Calculated properties

crystal  symmetry  case  theory  remark  result
Fe₂CoMn₃  P2/m, No. 10  -1.5% biaxial strain in the (010) plane, other dimensions held  DFT-PBEsol  -  average nearest-neighbour interatomic distance 2.384 Å; shortest Co–X distance (X in the first shell) 2.395 Å; longest Co bond length in the first coordination shell 2.423 Å
MnRh₃Ga₂  P3̄m1, No. 164  spins 90° spiral  DFT-PBEsol  -  average nearest-neighbour interatomic distance 2.566 Å
Hf₃Cr₂C₂N₃  R3m, No. 160  on the lattice of Ti3Cr2C2N3  DFT-PBEsol  doubtful  average nearest-neighbour interatomic distance 2.062 Å; mean Hf-site bond distance (CN = 6) 2.157 Å
GaIn4AsBi4  R3m  on the lattice of GaIn4AsSb4  DFT-r2SCAN  -  average nearest-neighbour interatomic distance 2.746 Å; mean Bi-site bond distance (CN = 4) 2.812 Å